DFT results

titanium at the [1-10] tilt Σ11 (332) symmetric coincidence-site-lattice grain boundary in FCC Al, Al substitutional site, 3.0 Å off the boundary plane, 1 solute/1.12 nm² by r²SCAN (remark: this method missed its lab check; may depend on the cell's size) => E_seg vs. substitutional solute in bulk Al (E_seg < 0: segregation favored) 0.15 eV